Calculated properties

According to DFT-r2SCAN, KMgGeS3 (No. 8) has a magnetization M of 0.00 μB per atom. At the DFT-r2SCAN level, Co3Pt4Cu (No. 123) shows a V/N of 13.4 Å³/atom.